Calculated properties

With r²SCAN+rVV10, we obtain for P42/nmc-phase ZrO₂ whose cation sites are 6.25% Tb and whose O sites are 1.56% vacant, the vacancies compensating the dopant (stress-free, one quasi-random Zr30Tb2O63 cell) an average Bader charge per Tb atom of 2.22 e, an average Bader charge per Zr atom of 2.69 e and an average Bader charge per O atom of -1.35 e.